First-principles data

compound	space group	functional	remark	result
ZnPdGa2Te5	P63/mmc	r2SCAN+rVV10	-	atomic volume 30.0 A^3/atom
Al1 B2 O6 Y1	R3̄	r2SCAN+U	-	calculated electronic band gap 6.14 eV
Co7Ge	Cmce	r²SCAN	-	enthalpy of formation 0.04 eV atom⁻¹
CuAuCrO5	P-1	r2SCAN+U	the magnetic order is undecided	largest atomic magnetic moment 0.66 μB; spontaneous magnetization 0.00 T; abs(P(E_F)) 0.00 %; energy of the lowest non-ferromagnetic order relative to the ferromagnetic state -5 meV per magnetic atom